First-principles data

BaCu2SiSe4 [I222], -0.8% uniaxial strain along [100]
functional: PBEsol
V/N: 24 Å³ per atom

La3CuZrS7 [P63], -1.2% biaxial strain in the (10-10) plane
functional: r2SCAN
theoretical E_g^dir: 2.166 eV